First-principles data

At the N12 level, Fe4Co3PtNi2 [Amm2] shows a DOS within ~0.4 eV of E_F of 1.161 states/eV per atom, a spin polarization ratio near the Fermi energy of -28.37 % and a maximum local spin moment of 2.603 Bohr magnetons.